{"formula": "clean strained-Si (001) surface (2×1, +3.0% in-plane strain)", "case": "neutral Sb atom on Si's site, in-plane supercell area 2.51 nm²", "xc": "r2SCAN+rVV10", "remark": "a bare dimer is flat rather than buckled in some state; on this stretched face a flat dimer may be lower; the reference has a trapped carrier, so it depends on that one's depth", "⟨d(Sb–host)⟩ for Sb in atomic layer 2 [angstrom]": 2.62, "average length of the Sb–host bonds in the third atomic layer, in the trough between dimer rows [angstrom]": 2.63, "mean host–Sb bond length for substitutional Sb in the fourth atomic layer between the dimer rows [angstrom]": 2.62, "average length of the Sb–host bonds in the fourth atomic layer, directly beneath a dimer row [angstrom]": 2.60, "mean distance from antimony in the sixth atomic layer to its bonded host neighbours [angstrom]": 2.59, "mean Sb–host bond length in the ninth atomic layer [angstrom]": 2.59}